LAK on r2SCAN geometries run on InGaZnO4 (amorphous, quench rate = 270 K/ps), O atom (bonded to 1 In and 3 Zn; to 1 In and 2 Zn without the defect; 2.36 Å from the defect) at an O vacancy (charge +2; the missing O was bonded to 3 In and 1 Zn; nearest metals In at 1.8 Å, Zn at 2.2 Å, In at 2.4 Å, In at 2.6 Å and Zn at 3.3 Å) (remark: such values missed their lab check; a learned potential made the glass; includes a lasting rearrangement of the glass) finished: C_Q(¹⁷O) = 1.92 MHz